Formula  Space group  System  Method  Remark  Result
Pb4SnSSe4  I4/m, no. 87  (100) facet, 9.5 Å slab  r2SCAN meta-GGA  -  surface energy per unit area 0.30 J/m^2
CsCrTe2  R3m, no. 160  neutral Cs monovacancy, cell size N_atoms = 28  PBEsol+DMFT  -  largest screened d-shell local moment in the paramagnetic phase 3.506 Bohr magnetons; maximum short-time (τ = 0) d-shell moment 3.693 Bohr magnetons
La2PtSe  P63/mmc, no. 194  -  rev-vdW-DF2  -  calculated energy gap 0.00 eV
Sc4Pd2Ag  -  (0001) slab, ~15 Å thick, indexed on the ordered crystal's axes, outermost Sc replaced by Er  DFT (PBEsol)  -  mean NN distance 2.802 Å; thickness between the outermost atoms 13.61 Å; minimum distance d_min from a substitution site to any atom in the rest of the slab 3.032 Å
In4TeSe2S  Pm  Sn substituting for In (site 4 of 8), 1 in 16  r2SCAN+D3(BJ)  -  ΔE_sub 1.47 eV
Ag2Se (silver(I) selenide)  Pnma, no. 62  (100) facet, 10.5 Å slab  TM  doubtful: the cells may differ in a second way, such as a distortion that only some of them made, so their differences needn't come from the stated change  ionization energy 5.32 eV
Ta4CuTe4Se4  I-4m2  W substituting for Ta, 1 in 8  MACE-MPA-0 (machine-learned potential)  -  ΔE_sub 0.96 eV
Hf3Zr3MnSn2  P31m, no. 157  neutral antisite Mn on the Zr sublattice, cell size N_atoms = 27  HSE06 hybrid DFT  -  DOS within ~0.4 eV of EF 0.581 states/eV per atom; spin polarization near the Fermi level 7.51 %; net spin magnetic moment per cell 10.02 Bohr magnetons; largest atomic spin magnetic moment 4.282 Bohr magnetons
In4AlPSb4  Imm2, no. 44  -  DFT (PBEsol)  -  DOS within ~0.2 eV of EF 0.015 states/eV per atom; polycrystalline shear modulus in the Voigt-Reuss-Hill approximation 23.71 GPa; Young's modulus (Voigt–Reuss–Hill average) 61.09 GPa; Poisson's ratio (Hill) 0.288; empirical Vickers hardness estimate 3.581 GPa; aggregate compressional wave velocity VP 3.865 km/s
cinnabar-type cadmium telluride  P3121, no. 152  Cd-site Mo, on 1 of 12 sublattice sites  r2SCANh  -  calculated HOMO-LUMO gap 0.455 eV; net spin magnetic moment per cell 2 Bohr magnetons; largest atomic spin magnetic moment 1.892 Bohr magnetons
Cs2AuSb  Cmcm, no. 63  Sb-site Te, on 1 of 8 sublattice sites  HSE06 hybrid DFT  -  calculated max. energy gap near EF 1.141 eV; calculated HOMO-LUMO gap 0.000 eV
Ba3Ti2MnO9  P-3m1, no. 164  -  HSE06 hybrid DFT  -  magnetic moment 0.20 Bohr magnetons per atom